Calculated properties

Q: What does r2SCAN + SOC give for Hf4VIr3 [I4/mmm]?
A: The magneto-crystalline anisotropy energy density K<sub>MCA</sub> is 0.60 MJ/m³ and the E<sub>MAE</sub> is 0.52 meV per magnetic atom.

Task: estimate the r2SCAN + SOC result for SrCrN<sub>3</sub> [P2<sub>1</sub>/m].
Answer: magneto-crystalline anisotropy energy density K<sub>MCA</sub> 0.041 MJ/m³ and E<sub>MAE</sub> 0.018 meV per magnetic atom

Q: What does r2SCAN + SOC give for Ti<sub>2</sub>VIr<sub>2</sub>CuAl<sub>2</sub> [P-4m2]?
A: The magneto-crystalline anisotropy energy density K<sub>MCA</sub> is 0.24 MJ/m³, the E<sub>MAE</sub> is 0.17 meV per magnetic atom, the magnetocrystalline anisotropy field μ₀H_A is 2.8 T, the magnetic hardness parameter √(K/(μ₀M_s²)) is 2.52 and the upper limit of the energy product is 9 kJ/m³.

Q: What does r2SCAN + SOC give for VNi<sub>9</sub>Si<sub>2</sub> [P4/mmm]?
A: The magneto-crystalline anisotropy energy density K<sub>MCA</sub> is 0.011 MJ/m³ and the E<sub>MAE</sub> is 0.0083 meV per magnetic atom.

Task: estimate the r2SCAN + SOC result for Co2TiSn [P63/mmc].
Answer: magneto-crystalline anisotropy energy density K<sub>MCA</sub> -0.39 MJ/m³ and E<sub>MAE</sub> -0.071 meV per magnetic atom

Q: What does r2SCAN + SOC give for MnRh<sub>4</sub> [I4/m]?
A: The magneto-crystalline anisotropy energy density K<sub>MCA</sub> is -0.26 MJ/m³ and the E<sub>MAE</sub> is -0.11 meV per magnetic atom.

Task: estimate the r2SCAN + SOC result for Ti<sub>2</sub>TaCo [P4/mmm].
Answer: magneto-crystalline anisotropy energy density K<sub>MCA</sub> 0.82 MJ/m³ and E<sub>MAE</sub> 0.32 meV per magnetic atom

Task: estimate the r2SCAN + SOC result for Co<sub>3</sub>NiPt<sub>4</sub> [I4/mmm].
Answer: magneto-crystalline anisotropy energy density K<sub>MCA</sub> 2.41 MJ/m³, E<sub>MAE</sub> 0.40 meV per magnetic atom, magnetocrystalline anisotropy field μ₀H_A 6.4 T, magnetic hardness parameter √(K/(μ₀M_s²)) 1.85 and upper limit of the energy product 176 kJ/m³

Task: estimate the r2SCAN + SOC result for InVF<sub>3</sub> [C2/m].
Answer: magneto-crystalline anisotropy energy density K<sub>MCA</sub> 0.024 MJ/m³

Task: estimate the r2SCAN + SOC result for 1T-Gd<sub>2</sub>CBr<sub>2</sub>.
Answer: magneto-crystalline anisotropy energy density K<sub>MCA</sub> -0.58 MJ/m³ and E<sub>MAE</sub> -0.22 meV per magnetic atom

Task: estimate the r2SCAN + SOC result for YMnAu<sub>4</sub> [P4/mmm].
Answer: magneto-crystalline anisotropy energy density K<sub>MCA</sub> -0.11 MJ/m³ and E<sub>MAE</sub> -0.075 meV per magnetic atom

Task: estimate the r2SCAN + SOC result for CrVSe<sub>3</sub> [R-3].
Answer: magneto-crystalline anisotropy energy density K<sub>MCA</sub> -0.30 MJ/m³ and E<sub>MAE</sub> -0.095 meV per magnetic atom